harmonic transition-state theory on r2SCAN+rVV10//rev-vdW-DF2 predicts that the reaction SiH2I2* → SiH2I* + I* on Si-terminated CoSi2(111) precovered with 6.3 I per nm² (1.12 nm² cell) (remark: the same calculation in rev-vdW-DF2 missed its lab check on clean surfaces' barriers; the layer has a lower arrangement that the search missed; a lower path may have been missed) has a log10(kf/s⁻¹) at 200 °C of -0.3, a log10(kf/s⁻¹) at 300 °C of 1.9, a log10(kf/s⁻¹) at 400 °C of 3.5 and a log10 of the reactive sticking probability at 300 °C, assuming no blocking by the layer of -9.6.

LDA gives the 8-formula-unit BaTiO3 perovskite supercell with 6 Pb substituted for Ba (one quasi-random cell, stress-free, space group P4mm, pseudocubic axes a ≤ b ≤ c) (remark: not checked against measurements) a length of lattice vector a of 3.881 Å, a unit cell parameter b of 3.881 Å, a unit-cell dimension c of 4.018 Å, a V per formula unit of 60.51 Å3 and an average M–X–M angle between connected octahedra of 170.7 deg.

r2SCAN on HSE06 geometries gives the (C(O)–Si(Zr)) defect complex in m-ZrO2 (charge +1, spin 1/2, on the O site with 4 Zr at a mean 2.21 Å, about C1 symmetry, nucleus: O with 3 Zr at 2.06 to 2.18 Å, 2.86 Å from the atom with the most spin) (remark: this charge is never the stable one; in a test radical the isotropic part was over 25% off the all-electron value) a ¹⁷O hyperfine coupling (Axx + Ayy + Azz)/3 of -7.28 MHz and a ¹⁷O anisotropic hfi parameter (A∥ − a)/2 of -1.68 MHz.

HSE06 on r2SCAN geometries gives an O atom (bonded to 4 In; 3.09 Å from the defect) at an O vacancy holding two H (charge +2; as one H on metal and a hydroxyl; the missing O was bonded to 2 In and 2 Zn; nearest metals In at 1.9 Å, Zn at 2.1 Å, Zn at 2.2 Å, In at 2.6 Å and Zn at 3.7 Å) in amorphous In-Ga-Zn-O (In:Ga:Zn = 5:1:3) (remark: such values missed their lab check; a learned potential made the glass) a ¹⁷O quadrupole coupling C_Q (eQV_zz/h) of 2.22 MHz.

r2SCAN+rVV10//rev-vdW-DF2 predicts that the reaction Rh(C2H4)2(acac)* → Rh(CH3C(O)CHC(CH2)O)(C2H4)2* + H* on Rh(111) precovered with 5.1 C2H5 per nm² (1.57 nm² cell, acac: acetylacetonate) (remark: the same calculation in rev-vdW-DF2 missed its lab check on clean surfaces' barriers; the barrier may be too high, as the path starts above the reactants' lowest state; the slab's lower magnetic state isn't used) has a forward barrier Ea,fwd, referenced to the adsorbed reactant of 1.30 eV and an apparent activation barrier, referenced to the gas-phase reactant of 0.51 eV.

r²SCAN predicts that O bound to the C vacancy in Ti2CN (No. 141) (O next to 6 Ti, one N atom moved from its own site to a site of C, including the vacancy's formation, O taken from H2O with release of H2, removed C referred to the pure element) (remark: not checked against measurements) has an E_sol (no ZPE) of -1.18 eV and an E_sol (with ZPE) of -1.41 eV.

LDA predicts that a (110)-oriented SrTiO3/SrHfO3 perovskite superlattice (2 and 2 cation planes in turn, stress-free, space group Pc, pseudocubic axes a ≤ b) (remark: not checked against measurements; omits the quantum motion that keeps real SrTiO3 non-polar) has an average polar displacement of Ti along a of 0.007 Å, an average polar displacement of Ti along b of 0.007 Å and an average c-axis polar displacement of titanium atoms of 0.130 Å.

HSE06 on r2SCAN geometries predicts that an O atom (bonded to 1 Ga and 2 Zn; to 1 Ga and 3 Zn without the defect; 2.84 Å from the defect) at an O vacancy holding one H (charge +1; as H on metal; the missing O was bonded to 2 Ga and 1 Zn; nearest metals Zn at 1.7 Å, Ga at 1.8 Å, Ga at 3.1 Å, Ga at 3.3 Å and Ga at 3.3 Å) in gallium zinc oxide (amorphous, 2 Ga per 1 Zn) (remark: such values missed their lab check; a learned potential made the glass) has a ¹⁷O quadrupole coupling C_Q (eQV_zz/h) of 4.39 MHz.